First-principles data

rev-vdW-DF2 gives a single Co adatom on 1L-WSe2 (remark: the same calculation in r2SCAN+rVV10 missed its lab check on barriers; assumes that the spin changes freely along the path) a lowest hopping diffusion barrier of 1.075 eV. PBE0-D3(BJ) predicts that the gas-phase reaction AlMe2(iPr-amd) → AlMe2 + iPr-amd (iPr-amd: N,N'-diisopropylacetamidinato) has a d(Al-N) to the leaving ligand in the reactant of 1.940 Å, a total Mayer-Wiberg bond order to the leaving ligand of 1.00, a Bader charge of the leaving ligand in the reactant of -0.82 e and an electronic dissociation energy with fragments kept at their geometries in the reactant of 539 kJ mol⁻¹. r2SCAN+rVV10 predicts that Ta adatom on a free-standing 1T-SnS2 monolayer containing a single top-layer S vacancy (where it lands from below) has a net Bader charge of Ta of 2.00 e, a μ_Ta (Hirshfeld) of 0.25 μ_B, a total spin moment M_tot of 1 μ_B and a d_min(Ta–S) of 2.32 Å. HSE06 on r2SCAN geometries gives an In atom (neighbours O at 2.09, 2.10, 2.15, 2.29, 2.29 and 2.43 Å; nearest metal Zn at 2.98 Å; 4.87 Å from the defect) at an O vacancy holding one H (charge 0; as H on metal; the missing O was bonded to 2 Ga and 1 Zn; nearest metals Ga at 1.8 Å, Ga at 2.0 Å, Zn at 2.3 Å, In at 3.4 Å and In at 3.9 Å) in amorphous InGaZnO4 with a low mass density of 5.24 g cm⁻³ (remark: a learned potential made the glass; it may ionize in a larger cell; this form is never the stable one in HSE06) a l = 0 component of the spin population in the atom's PAW augmentation sphere of 0.004 electrons, a p spin population ρ_p inside the atom's PAW sphere of 0.002 electrons and a net spin of d character in the atom's projector augmented-wave sphere of 0.000 electrons. DD-PBE0 on HSE06 geometries gives a missing nitrogen atom (VN) in gallium nitride (charge +2, spin 1/2, about C3v symmetry, nucleus: N with 4 Ga at 1.89 to 1.98 Å, 1.89 Å from the atom with the most spin, mean of 6 alike) (remark: this charge is never the stable one) an isotropic ¹⁴N hfcc of 3.63 MHz, a ¹⁴N anisotropic hyperfine constant b (A∥ = a + 2b) of 1.30 MHz, an e²Qq/h (¹⁴N) of 0.61 MHz and a net spin within the atom's Voronoi cell of 0.025 electrons. transition-state theory on rev-vdW-DF2//r2SCAN+rVV10 gives the etch step NF3(g) → F (on 1 Ti) + F (on 2 Ti) + NF (on 1 O), which frees NOF (NF3 breaking its N-F bond) on bare anatase TiO2(101) (1.16 nm² cell) (remark: not checked against measurements) a lg(r/s⁻¹) per free surface site at 25 °C, starting from the gas at a pressure of 1 Torr of -3.1, a lg(r/s⁻¹) per free surface site at 250 °C, starting from the gas at a pressure of 1 Torr of -1.0, a lg(r/s⁻¹) per free surface site at 600 °C, starting from the gas at a pressure of 1 Torr of 0.2, a log10 of the rate constant (s⁻¹) from the adsorbed state at 25 °C of 3.9, a log10 of the rate constant (s⁻¹) from the adsorbed state at 250 °C of 7.5 and a log10 of the rate constant (s⁻¹) from the adsorbed state at 600 °C of 9.5. HSE06-D3//r2SCAN+rVV10 predicts that HF adsorbed on hydroxylated MgO(111), with 13.1 bridging OH per nm² (coverage 1.09 per nm², reacted: split into F (on Mg) and OH2 (with OH from the surface, unbound), 1 F-H bond opened) (remark: not checked against measurements; other products may be lower) has an adsorption energy with surface reaction, referenced to the gas-phase molecule (exothermic negative) of -1.48 eV. ωB97X-D3(BJ) predicts that gaseous Fe(CO)4(NH3) (name: amminetetracarbonyliron) has a maximum bond angle θ(C-Fe-N) of 180 deg. r2SCAN+rVV10 gives halite-type GaN with lutetium replacing 33.3% of the host cations (stress-free, one quasi-random Ga32Lu16N48 cell) (remark: the same calculation in HSE06 missed its lab check) a theoretical E_gap (counting any defect levels) of 1.98 eV. rev-vdW-DF2 gives an ordered monolayer of the phosphonic acid C10H6F17O3P (R-PO(OH)2 → RPO3H* + ½ H2, R = 1H,1H,2H,2H-perfluorodecyl) on bare Cu(111) (remark: this kind of calculation missed its lab check) a surface density that minimises the energy per adsorbed molecule (2.6, 3.04 and 3.64 compared) of 3.64 molecules/nm². transition-state theory on HSE06-D3(BJ)//r2SCAN+rVV10 predicts that the reaction O-H* + GaMe3 → O-GaMe2* + CH4 (first ligand exchange) on hydroxylated monoclinic ZrO2(-111), with 2.3 terminal OH, 2.3 bridging OH and 2.3 H2O per nm² (1.33 nm² cell) (remark: r2SCAN+rVV10 missed its lab check on barriers) has a log rate (base 10, s⁻¹ per free site) with the gas at 1 Torr as the initial state, at 200 °C of 3.9, a log rate (base 10, s⁻¹ per free site) with the gas at 1 Torr as the initial state, at 300 °C of 3.1 and a log rate (base 10, s⁻¹ per free site) with the gas at 1 Torr as the initial state, at 400 °C of 2.6. HISS gives an N dangling bond (backed by two Si) with S in place of the N near the interface of Si3N4 on Si(001) (0.6 Å into the amorphous Si3N4 from interface 2) (remark: one site in one model; shallow levels aren't counted) a defect charge stable across the Si bandgap of 0.00 e. r2SCAN+rVV10 gives a short-circuited LaNiO3(001)/HfO2(001)/LaNiO3(001) capacitor with a polar Pca2_1 film and NiO2-terminated electrodes (8 cation planes thick, cubic perovskite LaNiO3 strained to fit the film, abrupt single-domain model, polarization counted from cubic fluorite, at the interface that the polarization points away from) (remark: not checked against measurements; the electrode is strained by up to 6.6%; an electrode reconstructed) a number of contacts from film O to electrode Ni, normalized by interface area of 7.6 per nm², a shortest contact distance between film O and electrode Ni atoms of 1.76 Å, an average O(film)–Ni(electrode) bond length of 1.76 Å, a number of contacts from film Hf to electrode O, normalized by interface area of 7.6 per nm², a shortest contact distance between film Hf and electrode O atoms of 2.28 Å and an average Hf(film)–O(electrode) bond length of 2.28 Å. HSE06-D3(BJ)//r2SCAN+rVV10 predicts that dimethylbis(methylcyclopentadienyl)hafnium adsorbed on a full inhibitor layer of acetylacetone (enol) (bound by Hacac + NH2* → C5H7O2* + NH3; 3.4 per nm²), less one molecule per cell, on amorphous Si3N4 with 4.3 NH2 and 4.3 NH per nm² (1.16 nm² cell) (remark: not checked against measurements; one patch of a glass that a learned potential made; the slab has a lower form) has an energy of molecular adsorption, with negative values meaning bound of -0.93 eV. B2GP-PLYP-D3(BJ)//ωB97X-D3(BJ) predicts that the gas-phase dissociative electron attachment e⁻ + AsCl2(NHMe) → AsCl2 + NHMe⁻ (remark: not checked against measurements) has a thermochemical threshold E_th(0 K) of 2.43 eV. RPBE gives the hafnium monovacancy on the mixed aluminum–hafnium termination of CrB-type HfAl(111) (ideal cut, lowest-energy termination) (remark: the same calculation in r2SCAN missed its lab check on pure metals' adatoms; its lowest form is Al vacancy plus Al on Hf's site; a lower path may exist) an E_m (⊥ [10-1]) of 1.75 eV, an E_f + E_m, diffusion ⊥ [10-1], stoichiometric, 300 °C of 2.50 eV and an E_TS − E(lowest metastable state) on the migration path across [10-1] of 1.61 eV. r2SCAN on HSE06 geometries gives the fluorine-fluorine pair (F(i)–F(O)) in low quartz (silica) (charge -1, spin 1/2, about C1 symmetry, nucleus: O with 2 Si at 1.60 to 1.63 Å, 1.63 Å from the atom with the most spin) (remark: this charge is never the stable one) an oxygen-17 quadrupole coupling constant (QCC) of -5.13 MHz and a net spin within the atom's Voronoi cell of 0.027 electrons. DFT (PBEsol) predicts that migration of the lithium interstitial in aluminum arsenide (path: the lowest for long-range travel, charge +1) (remark: not checked against measurements) has a migration energy ΔE_m of 0.63 eV, a volume of migration, defined as +∂E_m/∂p of 2.2 Å3, a slope of migration energy vs. tensile biaxial strain in the (001) plane of -10 meV/%, a smallest signed change in migration barrier per unit tensile strain over all orientations, uniaxial stress along [110] of -13 meV/% and a highest change in migration barrier per unit tensile strain over all orientations, uniaxial stress along [110] of 4 meV/%. transition-state theory on r2SCAN+rVV10 (no better than guessing on published processes) gives the initial uptake of bis(ethylcyclopentadienyl)ruthenium after the inhibitor acetylacetone (enol) (100 Pa; a layer with a one-molecule gap in each cell wherever it stays) on bare Co(0001) versus methylated amorphous SiO2 (a model of SiOCH), with 2.8 Si-CH3 and 1.4 OH per nm² (precursor at 10 Pa) (remark: this method missed its lab check on sticking probabilities; first steps on ideal surfaces, not a film's selectivity; one patch of a glass that a learned potential made; the limits are for a further step that takes 1 s or no time; the slab may have a lower form; this approach missed its lab check on selectivity; uptake on Co(0001) may be too high; uptake on SiOCH may be too high) a minimum log10 ratio of the uptake rate on Co(0001) to that on SiOCH at 150 °C of 17.0 and an upper bound for the uptake rate on Co(0001) relative to that on SiOCH, as log10, at 150 °C of 20.9. r2SCAN+rVV10 predicts that (cyclopentadienyl)tris(dimethylamido)hafnium adsorbed on a full inhibitor layer of 1-hexyne (bound by BuCCH → C6H9* + ½ H2; 6.3 per nm²), less one molecule per cell, on bare Ru(0001) (1.57 nm² cell) (remark: not checked against measurements) has an energy of molecular adsorption, with negative values meaning bound of -0.59 eV. r2SCAN-D4/SMD//B3LYP-D4 gives the reaction in which OH⁻, accompanied by N(CH3)4⁺, splits the Si–N bond of the silicon nitride model fragment Si(NHSiH3)3-NH2 in an aqueous medium (3 further explicit waters, etchant at 1 mol/L, its parts already together, associative path) (remark: this method missed its lab check; the change with temperature is unreliable; ωB97M-V's Si-N barriers are far below those from measured etch rates) a log₁₀(k_TST/s⁻¹) per bond (80 °C, [preassociated etchant] = 1 M) of 3.9. RPBE//rev-vdW-DF2 gives the reaction SiH4* + I* → SiH3* + HI* on Si-terminated NbSi2(10-12) (remark: not checked against measurements) a ΔE_rxn (species adsorbed separately) of 1.13 eV. LC-ωPBE-D3(BJ)/SMD//B3LYP-D4 with no outer waters and a literature proton hydration energy gives [MoOCl(OH)2(H2O)2] = [MoOCl(OH)3(H2O)]⁻ + H⁺ in aqueous solution (remark: the same calculation in ωB97M-V/SMD missed its lab check; the method's mean absolute error on like measurements is 4.1 log units) a pK_a at 25 °C of 4.5. TASK gives an O vacancy with 2 N in place of 2 O beside it near the interface of amorphous HfO2 on amorphous In3GaZn2O8 (0.5 Å into the amorphous In3GaZn2O8 from interface 1) (remark: one site in one model; a metastable level in HSE06; the glass itself may hold the carrier; a nearby site is lower; a lower state of another sort isn't counted; the defect moves or rebonds away from this site; includes a wider rearrangement of the stack; the same calculation in HSE06 missed its lab check) a +3/+2 trap level above the valence band edge of amorphous In3GaZn2O8 of 1.42 eV and a +2/+1 trap level above the valence band edge of amorphous In3GaZn2O8 of 1.22 eV.